Computed values

* ZrSn3O8 (I-42m, #121): rigid-ion Morse (force field) (remark: doubtful: the cell and its end members may not have kept one structure) ΔE_mix vs. P42/nmc ZrO2 and P42/nmc SnO2 21.01 meV atom⁻¹
* Mn2IrGe (F-43m), As substituting for Ge, 1 in 8: PBEsol lattice parameter a 5.858 Å, avg. dopant–NN distance (8 neighbors) 2.513 Å, ΔV/V (per-atom volumes) 0.200 %
* InTaP2Br2, 2D sheet: PBE calculated energy gap 0.43 eV
* WSeTe (P-3m1), sheet, 2 layers: LDA E_vac − E_CBM 3.54 eV
* RhPt (R-3m, #166), neutral point defect V_{Rh}, Rh-rich environment, 32 atoms per supercell: PBEsol formation energy 1.48 eV
* (11-20) In2CS surface (R3m, #160), 3.8 Å thick: LDA (remark: doubtful: it includes the strain energy of another functional's geometry) γ_surf 0.84 J m-2
* (11-20) Ca2SeTe surface (R3m, #160), 7.1 Å thick: r²SCAN E_vac − E_CBM 2.39 eV
* Hf3ZrO8 (P-42m), Ti substituting for Hf (site 2 of 2), 1 in 6: PBEsol lattice parameter a 5.041 Å, cell parameter along the c axis 5.058 Å, avg. dopant–NN distance (4 neighbors) 1.880 Å, ΔV/V (per-atom volumes) -1.435 %
* Si4Ge3C (R3m), Sb substituting for Si (site 2 of 2), under +3% of biaxial strain in the (111) plane, 1 in 16: PBEsol lattice parameter a 7.624 Å, cell parameter along the c axis 9.074 Å, mean nearest-neighbor distance dNN of the dopant site 2.305 Å, ΔV/V (per-atom volumes) 1.013 %
* LiGaGe (P63mc), (11-20) surface, 8.4 Å film: PBEsol WF 3.78 eV
* Ga4Al2P3Sb3 (P-4m2, #115), neutral point defect V_{Ga} (site 1 of 2), cell size N_atoms = 24: PBE average outward movement of the atoms coordinating the defect site -0.351 Å, largest displacement of a host atom 0.889 Å
* orthorhombic tridymite (SiO2) (C2221), (110) surface, 4.4 Å film: PBEsol γ_surf 0.54 J m-2 [expt.: SiO2 (phase not stated): mean surface energy 0.307 J/m² (silica)]